formula; symmetry; system; functional; remark; result
Pt2Al3; P-3m1; interstitial Pt; r²SCAN; not checked against measurements; effective defect formation energy in the stoichiometric compound at 300 °C 1.48 eV
Sn(tBu)(NMe2)3 adsorbed on α-cristobalite SiO2(101) with 4.9 single silanols per nm²; -; coverage 0.61 per nm², intact; r²SCAN+rVV10; -; "d_min(H···N) for O-H···N hydrogen bonds donated by the surface 1.59 Å; maximum change in Sn–N bond length upon adsorption 0.060 Å; maximum change in C–N bond length upon adsorption 0.023 Å; maximum change in Sn–C bond length upon adsorption 0.011 Å"
gas-phase protolysis Co(acac)2 + N2H4 → Co(NH2NH)(acac) + Hacac; -; Hacac: acetylacetone (enol), acac: acetylacetonate; collision-limit rate theory on ωB97M-V//ωB97X-D3(BJ); "this method missed its lab check on rates; no saddle was found, and the real rate may be far lower; a ground state's spin is unsure"; "log10 of an upper limit on the rate constant (cm³ molecule⁻¹ s⁻¹) at 100 °C in the high-pressure limit -26.7; log10 of an upper limit on the rate constant (cm³ molecule⁻¹ s⁻¹) at 200 °C in the high-pressure limit -22.5; log10 of an upper limit on the rate constant (cm³ molecule⁻¹ s⁻¹) at 300 °C in the high-pressure limit -19.7; log10 of an upper limit on the rate constant (cm³ molecule⁻¹ s⁻¹) at 400 °C in the high-pressure limit -17.8"
a-SiC:H with 42 at.% H (modeled as Si40C44H60); -; reaction Si-Si + H2O → Si-OH + H-Si of one molecule with one Si-Si bond, at one 2.31 Å bond picked as typical, with the attacked Si bonded to 1 H, 2 C and 1 Si, and the leaving Si to 2 C and 2 Si at angles of 103°, 113° and 114° to the bond; r²SCAN+rVV10; "the glass is a bond-switching model; other bonds change too"; ZPE correction to the TS energy (relative to the gas-phase molecule and the empty glass) -0.05 eV
bare Ru(0001); -; intact adsorbed MeCHO, coverage 0.99 per nm²; r²SCAN on r²SCAN+rVV10 geometries; at best metastable, as a reacted form is lower; work function after adsorption 4.57 eV
gaseous NiHI; -; -; PBE0-D3(BJ); -; open-shell broken-symmetry singlet energy relative to the triplet 46.2 kJ/mol
perovskite-type SrTiO3; -; (001) film at +0.5% biaxial strain, space group Ima2; LDA; "not checked against measurements; its symmetry isn't settled"; "energy of the strained cell relative to the stress-free cell 3.2 meV per formula unit; mean of the two in-plane principal stresses (tension taken as positive) 1.3 GPa"
Si(100)-(2×1) surface made up of H–Si–Si–NH2 dimers with all NH2 groups on one side of the row; -; band of the bend of SiH bonded to three Si (4 modes per cell) at the reacting site after the step N-H* + MoO2Cl2 → N-MoO2Cl* + HCl, 1.2 nm² cell; PBEsol; "not checked against measurements; the product may have lower forms; rough, from few k-points"; IR band intensity per simulation cell (sum over both field directions parallel to the surface) 1100 km/mol